Computed values

Within PBEsol, Ta2SC [P63/mmc, no. 194] is found to have a formation energy from the elements of -0.81 eV/atom.

Within LDA, Mn2CoGe [P4/mmm] (+1.5% biaxial strain in the (001) plane) is found to have a near-Fermi-level density of states (DOS, window half-width ≈ 0.2 eV) of 0.900 states/eV per atom, a mean magnitude of the group velocity on the Fermi surface of 2.044 10⁵ m/s, a spin polarisation near the Fermi level of -11.93 % and a largest on-site spin moment of 2.552 Bohr magnetons.

Within vdW-DF2, manganese palladium oxide (MnPdO4) [C2/m, no. 12] (remark: doubtful: it includes the strain energy of another functional's geometry) is found to have a formation energy from the elements of -1.17 eV/atom.

Within HSE06, Cu2CoSiTe4 [I-42m, no. 121] (remark: not the ground state) is found to have a largest on-site spin moment of 2.479 Bohr magnetons.

Within HSE06, Cd6S2SeTe3 [P3m1] (+1% uniaxial strain along [0001]) is found to have a mean transverse strain ε_trans of -0.295 %.

intermetallic Co3Ni5 [P4/mmm, no. 123] was studied in HSE06, where its magnetization M equals 1.16 μB per atom.

Co2PtNi [P4/mmm] was studied in LDA, where its calculated energy gap equals 0.00 eV.

Within r²SCAN, Ag2CdSnTeS2Se [Cm, no. 8] (uniaxially strained by +1.2% along [010]) is found to have a calculated energy gap of 0.22 eV.

rubidium cadmium arsenide (Rb4CdAs2) [R-3m, no. 166] (same cell size and shape as K4CdAs2) was studied in r²SCAN, where its hole effective mass (harmonic mean over directions) equals 1.680 m_e, its arithmetic mean of the Voigt and Reuss shear moduli equals 7.10 GPa, its E_Hill equals 19.31 GPa, its c11 equals 34.81 GPa and its c12 equals 18.24 GPa.

Within PBEsol, intermetallic Ti2WSn [Cmcm, no. 63] is found to have a volume per atom of 16.7 Å^3/atom.

strontium gold antimonide (Sr2AuSb) [Fm-3m, no. 225] was studied in WC, where its volume per atom equals 29.4 Å^3/atom.

Within PBEsol, V3Cr5 [Im-3m] is found to have a formation energy from the elements of -0.08 eV/atom.